DFT results

Within HISS, the (11-20) surface of RaSr2S3 (P-3m1) (8.7 Å film) is found to have an E_vac − E_CBM of 1.58 eV.
Within PBEsol, a hexagonal La2O2S(11-20) slab (4.0 Å thick) is found to have an E_vac − E_CBM of 1.76 eV.
Within PBEsol, a sheet of BiSbSeTe2 is found to have an E_vac − E_CBM of 4.46 eV.
A sheet of Mo3ReS10Ta was studied in HSE06, where its E_vac − E_CBM equals 4.49 eV.
Within optB88-vdW, a LaLi2NaP2(11-20) slab (P-3m1, no. 164) (10.7 Å thick) is found to have an E_vac − E_CBM of 2.74 eV.
a BeCdSe2(010) slab (Pmc2_1, no. 26) (20.9 Å thick) was studied in PBEsol+D3, where its E_vac − E_CBM equals 3.87 eV.
a Ga2PoSe4(101) slab (I4/m, no. 87) (9.7 Å thick) was studied in r2SCAN, where its E_vac − E_CBM equals 4.24 eV.
Within HSE06, the (11-20) surface of SrCaZn2Si2 (P-3m1) (10.5 Å film) is found to have an E_vac − E_CBM of 3.37 eV.
a Cs2H4Pd(100) slab (P4_2/mnm, no. 136) (9.2 Å thick) was studied in r2SCAN, where its E_vac − E_CBM equals 1.15 eV.
an IrKS2(11-20) slab (R3m, no. 160) (5.5 Å thick) was studied in r2SCAN+SOC, where its E_vac − E_CBM equals 3.47 eV.
Within LDA, an InN6Sc2Y3(100) slab (C2/m, no. 12) (10.0 Å thick) is found to have an E_vac − E_CBM of 2.79 eV.
Within r2SCAN, a (100) film of Al2CaTe4 (thickness ≈ 12 Å, indices referred to the ordered cell) is found to have an E_vac − E_CBM of 3.82 eV.